With r²SCAN+rVV10, we obtain for lead titanate (Fd3̄m) a total magnetic moment per atom of 0.00 μB per atom.

With GGA-PBEsol, we obtain for Zr₃Cu₂As₂Te₂ (R3̄m) a density of 7.36 g/cc and a total DOS at the Fermi energy of 0.51 per eV per atom.

Calculations on the rock-salt indium nitride (100) surface with r²SCAN+rVV10 yield a work function Φ of 4.32 eV.

With r²SCAN, we obtain for an interstitial H atom in YNpMg₂Ni₈ (R3m) an interstitial hydrogen binding energy of 0.13 eV, a lattice volume expansion due to a single hydrogen interstitial of 4.1 Å3 and a total magnetic moment of the cell with one extra H atom relative to the pristine cell of 0.59 μ_B.

Calculations on the Sc₃Cu₄Ge₄ (110) surface (Immm) with r²SCAN yield a ΔE_ads of undissociated NH₃ at the r²SCAN level of -1.22 eV.

With r²SCAN, we obtain for LaCeSiI (P3m1) (remark: the magnetic order is undecided) a total magnetic moment per atom of 0.00 μB per atom.

With PET-MAD corrected by r²SCAN, by classical dynamics, we obtain for lithium tellurate (C2/c) (element: Li, temperature: 600, vacancies: 2) (remark: perhaps an upper limit) a log10 Li self-diffusivity (or upper limit) in MD simulations with a DFT-corrected force field at T = 600 K and 2% Li-site vacancy concentration of -6.68 cm²/s.

With r²SCAN, we obtain for NdNiGa2 (Cmmm) (remark: 4f moments left out) a total magnetic moment per atom of 0.00 μB per atom.